clean TiN(100), C atom (bonded to 2 H, and to N and Ti of the surface) of intact adsorbed CH2, coverage 0.86 per nm²
functional: r2SCAN ΔSCF on r2SCAN+rVV10 geometries
remark: not checked against measurements
XPS chemical shift of C 1s vs. C bonded to 4 H in CH4(g) (adsorbate-free surface work function added): -3.33 eV
carbon 1s chemical shift (initial-state part, relative to carbon bonded to 4 H in CH4 vapour, after adding the work function of the surface without adsorbates): 0.77 eV
final-state (FS) term of the C 1s CLS (ref. C bound to 4 H in CH4 gas, adsorbate-free surface WF added): -4.10 eV

amorphous In-Ga mixed oxide with a molar In-to-Ga ratio of 2:1, O atom (neighbours In at 2.10 Å (which has 6 O), In at 2.19 Å (6 O), In at 2.34 Å (6 O), In at 2.38 Å (6 O)), defect-free, quenched sample 7, 1 eV broadening, energy scale calibrated to ZnO's measured peak
functional: r2SCAN with a full core hole
remark: such values missed their lab check; a learned potential made the glass
O K-edge absorption onset at a cross section of 0.25 Mb: 531.40 eV
normalized first moment of the O K-edge XAS spectrum over 528–548 eV: 537.77 eV
photon energy of the 1st of 3 absorption maxima at the oxygen K edge: 533.8 eV
O K-edge NEXAFS peak energy (2nd peak out of 3): 536.8 eV
E_peak (O K-edge absorption, peak 3 of 3): 539.6 eV

amorphous In-Ga-Zn oxide (In:Ga:Zn = 1:1:2), O atom (bonded to 1 In, 1 Ga and 1 Zn; 3.25 Å from the defect) at an O vacancy holding two H (charge +2; as one H on metal and a hydroxyl; the missing O was bonded to 1 In, 1 Ga and 2 Zn; nearest metals Zn at 2.0 Å, Zn at 2.0 Å, In at 2.2 Å, Ga at 2.4 Å and Zn at 3.4 Å)
functional: LAK on r2SCAN geometries
remark: such values missed their lab check; a learned potential made the glass
oxygen-17 quadrupolar coupling C_Q: 4.07 MHz

interstitial O2 in amorphous In-Zn-O (In:Zn = 2:1), mean over sites beside voids
functional: HISS
remark: a learned potential made the glass; not checked against measurements, and a related check on crystals missed
U_eff: 0.41 eV

GaMe3 adsorbed on α-cristobalite SiO2(101) with 4.9 Cl per nm², coverage 0.61 per nm², intact
functional: HSE06-D3//r2SCAN+rVV10
remark: not checked against measurements; at best metastable, as a reacted form is lower in r2SCAN+rVV10
adsorption energy, defined as E(adsorbate/surface) − E(surface) − E(free adsorbate): -0.44 eV

β-Si3N4(0001) terminated with 6.0 NH2 and 6.0 NH groups per nm², reaction N-H* + AlMe2Cl → N-AlMe2* + HCl (first ligand exchange), 1.50 nm² cell
functional: transition-state theory on HSE06-D3(BJ)//r2SCAN+rVV10 with a ωB97M-V cluster correction
remark: r2SCAN+rVV10 missed its lab check on barriers; the products lie above the transition state; the saddle may be that of another motion
log10 of the gas-surface reaction rate per available site (s⁻¹) at a reactant partial pressure of 1 Torr and 400 °C: 0.5
log10(k/s⁻¹) from the adsorbed state at 100 °C: -10.0
log10(k/s⁻¹) from the adsorbed state at 200 °C: -5.0
log10(k/s⁻¹) from the adsorbed state at 300 °C: -1.7
log10(k/s⁻¹) from the adsorbed state at 400 °C: 0.5

Si-I, (F_{i} + O_{i}) complex, net spin 1 μB at charge 0 and 0 μB at charge -1, in a metastable form at charge 0
functional: r2SCAN + one-dimensional multiphonon theory with HSE06 coupling
remark: one charge is never the lowest (negative U); from an extrapolated curve; near or past the s-wave limit, so it only shows fast capture; such values missed their lab check badly, and real capture can be far faster
σ_p (direct multiphonon, 300 K, q = -1): 2.1e-13 cm²

non-crystalline In–Ga–Zn oxide with [In]:[Ga]:[Zn] = 5:1:6, In atom (bonded to 6 O; 3.92 Å from the defect) at an O vacancy holding two H (charge 0; as two H on metals; the missing O was bonded to 4 Zn; nearest metals Zn at 1.9 Å, Zn at 1.9 Å, Zn at 1.9 Å, Zn at 2.2 Å and Ga at 3.5 Å)
functional: DFT-r2SCAN
remark: such values missed their lab check, which had only other elements; a learned potential made the glass; the sign means little, as η is near 1
¹¹⁵In C_Q: 146 MHz
quadrupolar asymmetry: 0.93